At the r2SCAN-D4//ωB97X-D3(BJ) level, the product-side complex on the gas-phase silylation pathway from SnCl2 + SiH4 to Sn(SiH3)Cl + HCl (2S+1 = 1) (remark: not checked against measurements) shows an enthalpy relative to the separated reactants at 298 K of 105.7 kJ/mol.
According to harmonic transition-state theory on optB88-vdW//rev-vdW-DF2, the reaction AlH2(N(CH3)3)* → AlH(N(CH3)3)* + H* on Cu(111) (remark: the same calculation in rev-vdW-DF2 missed its lab check on barriers) has a log10 of the rate constant of the forward reaction in s⁻¹ at 200 °C of 12.0, a log10 of the rate constant of the forward reaction in s⁻¹ at 300 °C of 12.3, a log10 of the rate constant of the forward reaction in s⁻¹ at 400 °C of 12.4 and a log10 of the reverse rate coefficient in s⁻¹ per surface site at 300 °C, for unit coverages of the reacting species of 12.2.
According to HSE06 on r2SCAN geometries, an O atom (bonded to 2 Ga and 2 Zn; to 2 Ga and 1 Zn without the defect; 2.56 Å from the defect) at an O vacancy holding one H (charge -1; as H on metal; the missing O was bonded to 1 In and 2 Ga; nearest metals Ga at 1.7 Å, Ga at 1.8 Å, In at 2.5 Å, Ga at 3.4 Å and Zn at 3.4 Å) in InGaZnO4 quenched into the amorphous state at 270 K ps⁻¹ (remark: such values missed their lab check; a learned potential made the glass; metals trap two of the electrons, and in HSE06 such forms are almost never as stable as charge +1; includes a lasting rearrangement of the glass) has a nuclear quadrupole coupling constant C_Q of ¹⁷O of 3.51 MHz.
According to DFT-r2SCAN, the B(C)-O(C) associate in zinc-blende SiC (most favourable atomic arrangement for each defect charge) (remark: not checked against measurements) has a lowest principal value of the elastic dipole tensor for q = +1, EF = E_VBM (positive = expansive) of 3.3 eV, a middle of the three eigenvalues of the elastic dipole P, charge state q = +1, Fermi level pinned at the VBM, P > 0 for expansion of 4.1 eV and a maximum eigenvalue of the elastic dipole tensor Pij for q = +1 and EF = E_VBM (positive = expansive) of 9.4 eV.
At the ωB97M-V//r2SCAN+rVV10 level, MeCHO adsorbed on amorphous Si2N2O with 1.7 NH2, 3.4 OH and 3.4 NH per nm² (0.85 intact molecules per nm²) (remark: not checked against measurements; one small patch, and a learned potential made the glass; the surface is metastable, as it has a lower form; at best metastable, as a reacted form is lower in r2SCAN+rVV10) shows an adsorption energy (negative if bound) of -1.22 eV.
At the rev-vdW-DF2//r2SCAN+rVV10 level, (benzene)(1,3-cyclohexadiene)ruthenium adsorbed on a full inhibitor layer of aniline (bound by aniline → C6H6N* + ½ H2; 4.5 per nm²) on clean (100) surface of TiN (A = 1.78 nm² per cell) (remark: not checked against measurements) shows an energy of molecular adsorption, with negative values meaning bound of -0.50 eV.
According to r2SCAN+rVV10//rev-vdW-DF2, the elementary step *OH → *H + *O on Ru(10-11) (remark: the same calculation in rev-vdW-DF2 missed its lab check) has a forward activation barrier from the adsorbed reactant of 0.83 eV.
At the rev-vdW-DF2//r2SCAN+rVV10 level, an inhibitor layer of (diethylamino)trimethylsilane (bound by SiMe3(NEt2) → C4H10N* + SiC3H9*) on clean (110) surface of molybdenum (A = 1.54 nm² per cell) (remark: r2SCAN+rVV10 missed its lab check on layers' densities and losses) shows a differential adsorption reaction energy per molecule, 0 → 0.7 molecules/nm² (negative = exothermic) of -2.48 eV, a differential adsorption reaction energy per molecule, 0.7 → 1.3 molecules/nm² (negative = exothermic) of -2.33 eV and a differential adsorption reaction energy per molecule, 1.3 → 2 molecules/nm² (negative = exothermic) of 0.84 eV.
According to PBE0-D3(BJ), the gas-phase reaction Ir(EtCp)(chd) + NH3 → Ir(NH2)(chd) + EtCpH (chd: 1,3-cyclohexadiene) (remark: not checked against measurements) has a molar enthalpy of reaction, Δ_rH_m, at 298 K of 193.3 kJ/mol and a reaction entropy ΔSr (298 K, 1 bar) of 49 J/(mol K).
At the DFT-r2SCAN level, the fcc Rh(111) / 2 atomic planes of hcp Ru(0001) / fcc Rh(111) junction (listed from the bottom up, strained by up to 0.4%, close-packed rows parallel, the two leads aligned) (remark: an idealized interface) shows an interfacial separation between Ru and the underlying Rh of 2.16 angstrom and a minimum Rh-Ru distance between the bottom Rh layer and the Ru layer of 2.66 angstrom.
At the PBEsol on HSE06 geometries level, the C(O)-N(O) associate in monoclinic HfO2 (charge 0, spin 1/2, on the O site with 4 Hf at a mean 2.20 Å and the O site with 3 Hf at a mean 2.08 Å, about C1 symmetry, nucleus: O with 3 Hf at 2.02 to 2.14 Å, 2.92 Å from the atom with the most spin) (remark: this charge is never the stable one) shows an a_iso(¹⁷O) of -6.96 MHz, a uniaxial hyperfine constant b of the oxygen-17 nucleus (A∥ = a + 2b) of -4.06 MHz and a spin density integrated over the atom's Voronoi cell of 0.032 electrons.
At the HSE06 on r2SCAN+rVV10 geometries level, polar orthorhombic ZrO2 (space group Pca2₁) (stress-free, lowest unconstrained path found for polarization reversal in 32 formula units) shows a calculated E_gap (at the transition state) of 5.81 eV.